Compound	Space group	Case	Method	Remark	Result
amorphous SiO2 with 4.1 OH/nm²	-	MoF6 adsorbed on a full inhibitor layer of trimethoxy(propyl)silane (bound by Si(nPr)(OMe)3 + H* → SiC5H13O2* + CH4O; 2.8 per nm²), less one molecule per cell,, simulation cell cross-section 1.45 nm²	transition-state theory on optB88-vdW//r2SCAN+rVV10	not checked against measurements; one patch of a glass that a learned potential made; the slab has a lower form; with estimated vibrations	Arrhenius activation energy for molecular desorption (400 °C) 0.55 eV; log10 of the first-order rate constant for molecular desorption in s⁻¹ at 250 °C 10.0; log10 of the first-order rate constant for molecular desorption in s⁻¹ at 400 °C 11.2; log10 of the first-order rate constant for molecular desorption in s⁻¹ at 550 °C 12.0
Sn on In's site with added H near the interface of amorphous HfO2 on amorphous In2O3	-	3.0 Å into the amorphous In2O3 from interface 1	r2SCAN	one site in one model; not checked against measurements	passivation reaction energy referenced to H2 molecules, with the Fermi level at mid-gap of amorphous In2O3 (negative = exothermic) -1.97 eV
borophosphosilicate glass with three B and two P to 14 Si (modelled as Si28B6P4O75)	-	reaction B-O + H2O → B-OH + H-O of one molecule with one B-O bond, at one 1.37 Å bond picked as typical, with the attacked B bonded to 3 O, and the leaving O to 1 B and 1 Si at an angle of 138° to the bond	rev-vdW-DF2 on r2SCAN+rVV10 geometries	not checked against measurements; the glass is a bond-switching model	relative energy ΔE of the reactant complex (free gas + empty glass = 0) -0.45 eV
wurtzite-type Al0.83Sc0.17N with charge-balanced vacancy concentrations of 4.17% on the cation sublattice and 4.17% on the N sublattice	-	relaxed lattice parameters and positions (zero stress), one Al38Sc8N46 SQS, no configurational averaging	LDA	-	a-axis lattice constant 3.187 Å; cell parameter c 4.899 Å
1/2 Ta2Cl10(s) → TaCl5(g)	-	molecular crystal, space group C2/m, Z = 3 in the primitive cell	rev-vdW-DF2	this method missed its lab check on differences between like compounds	zero-point energy contribution to the sublimation enthalpy -2.5 kJ/mol
W	Im-3m, cubic	sulfur interstitial, energetically favored site, sulfur surrounded by 6 W, supplied by H2S decomposition giving off H2	r2SCAN	not checked against measurements	energy of solution ΔE_sol (ZPE not included) 6.31 eV; ZPE-corrected solution energy 6.26 eV
c-Si	-	complex of indium at a substitutional site and indium at a substitutional site, charge -1, spin 1/2, about D3d symmetry, nucleus: In with 3 Si at 2.51 Å and 1 In at 2.78 Å, part of the defect and with the most spin, mean of 2 alike	PBEsol on HSE06 geometries	-	Voronoi spin population of the atom 0.199 electrons
an extra Li atom in densified amorphous SiO2	-	charge 0, mean over cells' lowest sites	PBEsol on r2SCAN geometries	not checked against measurements; the glass is a bond-switching model; charge or spin leaves the guest in some cells	solution energy with bulk lithium as the reference state 0.24 eV; solution energy relative to a free lithium atom -1.44 eV